When an oxygen substitutional on nitrogen next to an oxygen interstitial in β-silicon nitride (charge 0, Cs symmetry, atom: the defect's O with the longer distance to its nearest Si, with 2 Si as neighbours) is calculated with HSE06 at r2SCAN's lattice, the highest single-atom vibrational wavenumber with all other atoms frozen is 871 cm^-1.